DFT results

According to HISS, a Si dangling bond (backed by three Si) near the interface of HfSiO4 on Si(001) (0.6 Å into the Si from interface 1, the upper (001) face of Si against HfSiO4, total charge 0, reaction: Si• + H2O → Si-OH + H) (remark: one path at one site in one model; the released atom ends up bonded, not free; an end point may not be fully relaxed; the path dips below its start; the reactants have a lower arrangement; not checked against measurements) has an IS energy referenced to the separated reactants, neutral dangling bond and gas-phase H$_{2}$O of -0.01 eV.
According to RPBE, a near-interface Si dangling bond with three Si back-bonds at HfO$_{2}$/Si(001) (0.7 Å into the Si from interface 2, the lower (001) face of Si against HfO2, total charge 0, reaction: Si• + H2O → Si-OH + H) (remark: one path at one site in one model; the released atom ends up bonded, not free; an end point may not be fully relaxed; not checked against measurements) has an IS energy referenced to the separated reactants, neutral dangling bond and gas-phase H$_{2}$O of -0.05 eV.
At the r²SCAN level, a near-interface Si dangling bond with two C and one N back-bonds at nitrided SiO2 on 4H-SiC(11-20) (0.6 Å into the 4H-SiC from interface 1, total charge 0, reaction: Si• + H2O → Si-OH + H) (remark: one path at one site in one model; an end point may not be fully relaxed; not checked against measurements) shows an IS energy referenced to the separated reactants, neutral dangling bond and gas-phase H$_{2}$O of 0.02 eV.
According to HSE06, an As• defect bonded to one each of Al, Ga and In near the Al$_{2}$O$_{3}$/In$_{0.5}$Ga$_{0.5}$As(001) (As-terminated) interface (1.1 Å into the In0.5Ga0.5As from interface 1, the upper As-terminated (001) face of In0.5Ga0.5As against Al2O3, total charge 0, reaction: among the atoms of As• + H2O, a step that breaks O-H and forms As-H) (remark: one path at one site in one model; may include a change elsewhere in the stack; not checked against measurements) has an IS energy referenced to the separated reactants, neutral dangling bond and gas-phase H$_{2}$O of -0.33 eV.